Simulation summary

Ca10AlTi8TaSi10O50 (space group P-1, no. 2) by r2SCAN+U => net magnetization 0.0 μB per atom
NbW2B4 (space group Immm), (015) surface by r2SCAN meta-GGA => electron work function 4.5 eV
BaGeF6 (space group R-3m) by HSE06 hybrid DFT => calculated VBM–CBM gap 8.6 eV
Mg4ScAl3Cr4S16 (space group P2/m) by HSE06 hybrid DFT => formation energy -1.4 eV/atom
In4Se3 (space group Pnnm, no. 58) by r2SCAN+rVV10 => Wulff shape elongation 1.241, Wulff shape flatness 1.11, Wulff area fraction of the main facet family 23 %, Wulff-shape surface energy Σγ_hkl A_hkl/ΣA_hkl 0.48 J/m2, ΔEf (5 nm particle) -0.445 eV/atom, degree of sphericity of the equilibrium crystal habit 0.93
Ti2NbMo2 (space group R-3m, no. 166) by r2SCAN meta-GGA => volume per atom 16 Å^3/atom
Sc3Rh4Cu (space group P4/mmm, no. 123) by r2SCAN meta-GGA => bulk elastic modulus 158 GPa
Sc3SbS (space group C2/c) by r2SCAN meta-GGA => mass per unit volume 4.39 g cm⁻³, decomposition energy (negative if stable) 117 meV/atom, E_coh 4.79 eV/atom, total DOS at the Fermi energy 0.72 per eV per atom
HgZnO2 (space group R-3m, no. 166) by HSE06 hybrid DFT => calculated VBM–CBM gap 2.2 eV
Zr3IrN (space group Cmcm, no. 63) by r2SCAN meta-GGA => bulk elastic modulus 184 GPa
Tl2PbSb (110) surface (space group Pbcm, no. 57) by r2SCAN+rVV10 => surface energy σ 0.4 J/m2
Mg4VO5 (space group I4/m, no. 87) by r2SCAN+U => net magnetization 0.0 μB per atom